Calculated properties

r²SCAN gives the (110) surface of ScZrZn2 in P4/mmm (9.2 Å film) a vacuum work function of 3.90 eV. r²SCAN gives neutral interstitial H (H_i) in L10 TaIr (Ta-rich limit, 32-atom supercell) an E_f of 0.17 eV. SCAN+rVV10 predicts that RbKNaReO4 in I-4 has an E_form of -1.81 eV atom⁻¹. optB88-vdW gives Ca4AuSnN2 in Amm2 a density of electronic states g(E) within roughly 0.2 eV on either side of the Fermi level of 0.257 states/eV per atom. PET-OMat-S (machine-learned potential) gives Ni2Cu7 in P-31m a frequency of the lowest Γ-point optical mode (negative values denote imaginary frequencies) of 105.4 cm^-1. r²SCAN+SOC predicts that a (100) slab of TaW4 in I4/m (film 17.8 angstroms in thickness) has a vacuum work function of 4.38 eV. r²SCAN+rVV10 predicts that a (010) slab of Ti3MoCo2Si3 in Amm2 (film 10.7 angstroms in thickness) has a vacuum work function of 4.17 eV. r²SCAN+SOC gives the neutral Ag vacancy (V_Ag) (next to 2 Ag, 5 Ca and 2 Sr) in ordered Sr0.25Ca0.75Ag in Pmm2 (supercell size: 32 atoms, reference: pure elements) (remark: doubtful: it includes the strain energy of another functional's geometry) an E_f of 0.79 eV. PBEsol predicts that Rb4GaI5 in I4 has a volume per atom of 45.6 A^3/atom. MGGAC gives Nb incorporated on the Mg sublattice (Nb_Mg) in MgO (doped with 12.5% niobium) a total spin magnetic moment of the cell of 2.999 Bohr magnetons and a largest local magnetic moment (spin contribution) of 2.127 Bohr magnetons. r²SCAN gives a (100) slab of Pd3Se in Cmcm (film 3.8 angstroms in thickness) a mean nearest-neighbor separation of 2.363 Å, a film thickness t from the outermost nuclear positions of 2.772 Å and a shortest interatomic contact of 2.359 Å. HSE06 predicts that a neutral Ge vacancy (next to 3 Mo, 5 Si and 2 W) in WMo2Ge3Si3 in Cm (27-atom cell) has a density of electronic states g(E) within roughly 0.4 eV on either side of the Fermi level of 0.319 states/eV per atom. r²SCAN+rVV10 predicts that CoGa2Al6 in Immm has a volume per atom of 16.9 A^3/atom. HSE06 gives YScAsTe in Cm a theoretical band-gap energy of 0.00 eV. optB88-vdW predicts that Ti incorporated on the Sc sublattice (Ti_Sc) in ScS in P63/mmc (substitution level 1/18) has a density of electronic states g(E) within roughly 0.4 eV on either side of the Fermi level of 0.615 states/eV per atom, a spin polarization P close to the Fermi level of 0.47 %, a total spin magnetic moment of the cell of 0.802 Bohr magnetons and a largest local magnetic moment (spin contribution) of 0.623 Bohr magnetons. HSE06 gives S incorporated on the As sublattice (S_As) in ordered AlP0.5As0.5 in P-6m2 (substitution level 1/9) (remark: doubtful) a density of electronic states g(E) within roughly 0.4 eV on either side of the Fermi level of 0.067 states/eV per atom. r²SCAN+SOC predicts that a neutral C interstitial in Y6Si2PTe3 in C2/m (36-atom cell) has a density of electronic states g(E) within roughly 0.4 eV on either side of the Fermi level of 0.222 states/eV per atom. BEEF-vdW gives W substituting for Al in AgAlO2 in P63/mmc (1 in 8) (remark: doubtful: the moment doesn't fit the electron count, so bands are partly filled on this k-mesh) a theoretical largest spacing between adjacent energy levels near the Fermi level of 1.104 eV and a theoretical highest occupied to lowest unoccupied eigenvalue gap of 0.000 eV. In the lab, undoped AgAlO2 (β, cristobalite type) shows a band gap of 2.83 eV. PBEsol predicts that a (010) slab of ordered InCl0.6I0.4 in C2/m (film 4.8 angstroms in thickness) has an ionization energy of 5.09 eV. r²SCAN0 gives As incorporated on the Se sublattice (As_Se) (5-fold site) in Ba2Se3 in I41md (substitution level 1/18) a theoretical largest spacing between adjacent energy levels near the Fermi level of 1.896 eV, a theoretical highest occupied to lowest unoccupied eigenvalue gap of 1.896 eV, a total spin magnetic moment of the cell of 1 Bohr magnetons and a largest local magnetic moment (spin contribution) of 0.355 Bohr magnetons. PBEsol gives Fe2PdMn6 in C2/m (remark: not the ground state; doubtful) a density of electronic states g(E) within roughly 0.4 eV on either side of the Fermi level of 1.277 states/eV per atom, a spin polarization P close to the Fermi level of 5.41 % and a largest local magnetic moment (spin contribution) of 1.974 Bohr magnetons. PBEsol gives Ge incorporated on the Al sublattice (Ge_Al) (site 1 of 2) in TiNbAl2 in I-4m2 (substitution level 1/18) a substitutional energy of -0.35 eV. r²SCAN+D3(BJ) predicts that a 2D slab of ZrS3 in P21/m (1-layer slab) has a mean nearest-neighbor separation of 2.333 Å, a vertical distance between the top and bottom atoms of 5.909 Å, a cell parameter a of 3.632 Å and a unit-cell edge length b of 5.145 Å. HSE06 predicts that Sn incorporated on the Nb sublattice (Sn_Nb) in A15 Nb3Ge (substitution level 1/24) has a density of electronic states g(E) within roughly 0.4 eV on either side of the Fermi level of 0.642 states/eV per atom. LDA predicts that a (110) slab of MnRuCoSn in F-43m (film 8.6 angstroms in thickness) has a vacuum work function of 4.79 eV. vdW-DF-cx predicts that a (100) film of HfZrTa2Si2 (about 8 Å thick, with V for the outermost Ta) has a theoretical band-gap energy of 0.00 eV. r²SCAN+D3(BJ) predicts that Mo3VSe7Te in P3m1 has an E_form of -0.71 eV atom⁻¹. TM gives B2 IrAl a density of electronic states g(E) within roughly 0.4 eV on either side of the Fermi level of 0.344 states/eV per atom. r²SCAN+rVV10 gives ScTiIrNi in F-43m a volume per atom of 15.0 A^3/atom. mBEEF gives Rh2Co in P-3m1 a magnetization M of 0.75 μB per atom. r²SCAN predicts that Ba5Nb4O15 in P-3m1 has an average electron effective mass of 1.00 mₑ. rev-vdW-DF2 gives Nb incorporated on the Ta sublattice (Nb_Ta) in Ta2PdSe6 in C2/m (substitution level 1/6) a substitutional energy of -0.15 eV.